Calculated properties

crystal; space group; functional; remark; heat of formation [eV per atom]
SnHfGeSi3N8; Pm; PBE; doubtful; -0.61